DFT results

At the DFT-HSE06 level, a neutral Se vacancy in a sheet of NiSe2 (36-atom cell, Se-rich) shows a defect formation energy of 0.8 eV.